## Ge3Te4 [Pna21, orthorhombic]
HSEsol results
volume: 30.2 Å³/atom

## Tl3NbO4 [P63]
r²SCANh results
electronic permittivity: 3.81
lowest optical vibration at Γ: 23 cm⁻¹
highest vibration at Γ, with the longitudinal shift: 828 cm⁻¹

## Mg2Cd3Se5 [Cmc21], temperature: 300
r²SCAN+rVV10 results
lattice thermal conductivity in its best direction at 300 K by the Boltzmann equation in r2SCAN: 4.19 W/(m K)
mean lattice thermal conductivity with one isotope of each element at 300 K by the Boltzmann equation in r2SCAN: 3.60 W/(m K)
share of the heat-carrying phonons' scattering that is by four-phonon collisions at 300 K by the Boltzmann equation in r2SCAN: 18.4 %
free path beyond which half of the heat is carried at 300 K by the Boltzmann equation in r2SCAN: 78.6 nm
lattice thermal conductivity along a at 300 K by the Boltzmann equation in r2SCAN: 4.19 W/(m K)
lattice thermal conductivity along b at 300 K by the Boltzmann equation in r2SCAN: 2.73 W/(m K)

## Ti2Sc2O7 [C2/c, monoclinic], (010) surface
r²SCAN results
surface energy: 1.07 J/m2

## CrP2O7 [P21, monoclinic]
r²SCAN+U results
largest longitudinal piezoelectric strain coefficient: 3.2 pC/N
largest longitudinal piezoelectric stress coefficient: 0.38 C/m²
largest transverse coefficient e31,f of a clamped film: 0.42 C/m²
hydrostatic piezoelectric coefficient: 2.4 pC/N
least principal strain coefficient in a field along the polar axis: -3.0 pC/N
largest piezoelectric shear coefficient: 7.6 pC/N

## InTi3O [Pm-3m, cubic]
r²SCAN results
density: 6.14 g/cm³
energy above competing phases: 52 meV/atom
cohesive energy: 5.10 eV/atom
states at Fermi level: 0.64 per eV per atom

## Ru2Sr3O9 [P-1, triclinic]
HSE06 results
calculated band gap: 1.77 eV

## Ge3Sb4O12 [I-43d, cubic]
r²SCAN results
density: 5.07 g/cm³
energy above competing phases: 8 meV/atom
cohesive energy: 4.54 eV/atom